DFT results

Experiment gives undoped Mg2SiO4 (forsterite, Pnma) a band gap of 8.8 eV (298 K, approximate value).
Task: estimate the r²SCAN result for Pb substituting for Si in wadsleyite (Mg2SiO4) (space group Imma) (1 in 8) (remark: doubtful: the cell isn't fully relaxed).
Answer: theoretical widest gap near the Fermi level 2.757 eV and theoretical gap between filled and empty levels 2.757 eV

Task: estimate the LDA result for neutral calcium on the silver site in Zn4AgCa (space group F-43m) (24-atom supercell).
Answer: density of states within about 0.4 eV of the Fermi level 0.381 states/eV per atom

Q: What does PBEsol give for the (10-10) surface of Ti6NO (space group P-31c) (8.9 Å film)?
A: The density of states within about 0.2 eV of the Fermi level is 0.861 states/eV per atom.

Task: estimate the MACE-MPA-0 (machine-learned potential) result for Ta3NbMn2In2 (space group I4/mmm).
Answer: bulk modulus 124 GPa

Q: What does LDA give for In5P4Sb (space group Imm2)?
A: The theoretical band gap is 0.00 eV.

Q: What does PBEsol give for a (001) surface slab of ZnZr2C (thickness ≈ 9 Å, indices referred to the ordered cell)?
A: The density of states within about 0.2 eV of the Fermi level is 0.664 states/eV per atom.

Q: What does PBEsol give for the CrMo2VN4(11-20) surface (space group P-6m2) (6.9-Å-thick slab)?
A: The theoretical band gap is 0.00 eV.

Q: What does r²SCAN give for zinc at the gold position in AuNaGe (space group Imm2) (substituted fraction x = 1/8)?
A: The density of states within about 0.4 eV of the Fermi level is 0.240 states/eV per atom.

Q: What does SCAN+rVV10 give for the (101) surface of Zr4AuGe (space group P4/mcc) (4.2 Å film) (remark: doubtful: it includes the strain energy of another functional's geometry)?
A: The surface energy is 1.92 J/m².

Q: What does HSE06+D3(BJ) give for selenium at the tellurium position (3-fold site) in hexagonal Sb2Te (with 16.7% selenium) (remark: doubtful)?
A: The density of states within about 0.4 eV of the Fermi level is 0.141 states/eV per atom.

Q: What does rVV10 give for a 2D slab of Al3GaN3Sb (space group P3m1) (1 ML) (remark: doubtful)?
A: The cleavage energy is 0.57 J/m².

Q: What does r²SCAN give for iron at the palladium position (site 3 of 4) in In2NiPd9 (space group P4/mmm) (substituted fraction x = 1/18)?
A: The density of states within about 0.4 eV of the Fermi level is 0.820 states/eV per atom and the largest spin moment on one atom is 3.325 μB.

Task: estimate the LDA result for a neutral indium vacancy in HInO2 (space group P213) (64-atom supercell).
Answer: net spin moment of the cell 3 μB and largest spin moment on one atom 0.667 μB

Task: estimate the HSE06 result for mercury at the gold position in Al2Cu3Au (space group C2/c) (substituted fraction x = 1/8).
Answer: density of states within about 0.4 eV of the Fermi level 0.195 states/eV per atom

Task: estimate the HSE06 result for silicon at the cobalt position in L10 PtCo (substituted fraction x = 1/16).
Answer: density of states within about 0.4 eV of the Fermi level 0.335 states/eV per atom, spin polarisation near the Fermi level -34.37 % and largest spin moment on one atom 2.430 μB

Q: What does r²SCAN give for La2OS2 (space group Cmc21)?
A: The volume is 23.2 Å³ per atom.